Computed values

With optB88-vdW//r2SCAN+rVV10, we obtain for the reaction Co(CO)3(NO) → Co(CO)2(NO)* + CO* on pristine (100) surface of TiN (surface cell area 1.16 nm²) (remark: r2SCAN+rVV10 missed its lab check on barriers; from a constrained structure, not a true saddle; its electronic state is in doubt) an ETS relative to the separated reactants of -1.48 eV.
With optB88-vdW//r2SCAN+rVV10, we obtain for the reaction MoCl5 → MoCl4* + Cl* at a full inhibitor layer of (dimethylamino)trimethylsilane (bound by SiMe3(NMe2) → SiC3H9* + C2H6N*; 1.2 per nm²) on O-precovered W(110) (θ = 0.5 ML, threefold hollows, 2×1 structure) (surface cell area 1.70 nm²) (remark: not checked against measurements) an ETS relative to the separated reactants of -1.14 eV.
With r2SCAN+rVV10, we obtain for the reaction [C4H9S]* + HfCp(OMe)3 → OMe* + [C4H9S]Hf(C5H5)(OMe)2 (HfCp(OMe)3 = (cyclopentadienyl)trimethoxohafnium) at a full inhibitor layer of butanethiol (bound by BuSH + OH* → C4H9S* + H2O; 3.3 per nm²) on amorphous HfO₂ surface with an OH density of 6.7 nm⁻² (surface cell area 1.19 nm²) (remark: not checked against measurements; from a constrained structure, not a true saddle; one patch of a glass that a learned potential made) an ETS relative to the separated reactants of -0.53 eV and an activation barrier from the adsorbed state of 0.22 eV.
With HSE06-D3(BJ)//r2SCAN+rVV10, we obtain for the reaction O-H* + Mn(EtCp)2 → O-Mn(EtCp)* + EtCpH (Mn(EtCp)2 = bis(ethylcyclopentadienyl)manganese) on amorphous SiO₂ surface with an OH density of 4.1 nm⁻² (surface cell area 1.45 nm²) (remark: r2SCAN+rVV10 missed its lab check on barriers; one patch of a glass that a learned potential made; the gas's spin state is unsure; the slab has a lower form) an ETS relative to the separated reactants of -0.90 eV.
With optB88-vdW//r2SCAN+rVV10, we obtain for the reaction Ru(tmm)(CO)3 → Ru(tmm)(CO)2* + CO* (Ru(tmm)(CO)3 = tricarbonyl(trimethylenemethane)ruthenium) at a full inhibitor layer of 1,3-diisopropylimidazol-2-ylidene (bound by IiPr → IiPr*; 1.3 per nm²) on bare Cu(111) (1.48 nm² cell) (remark: not checked against measurements; the inhibitors move aside, over an unknown barrier; the top may be a constrained point on the way into the layer) an ETS relative to the separated reactants of 0.41 eV and an inhibitor-induced shift in transition-state energy (inhibited minus uninhibited surface, each at its best site) of 0.45 eV.
Calculations on the reaction Ru(tmm)(CO)3 → Ru(tmm)(CO)2* + CO* (Ru(tmm)(CO)3 = tricarbonyl(trimethylenemethane)ruthenium) at a full inhibitor layer of diethyl disulfide (bound by Et2S2 → 2 C2H5S*; 2.5 per nm²) on bare ruthenium(0001) (surface cell area 1.57 nm²) with r2SCAN+rVV10 (remark: not checked against measurements; from a constrained structure, not a true saddle; the inhibitors move aside, over an unknown barrier; the top may be a constrained point on the way into the layer) yield an ETS relative to the separated reactants of 0.42 eV and an inhibitor-induced shift in transition-state energy (inhibited minus uninhibited surface, each at its best site) of 4.36 eV.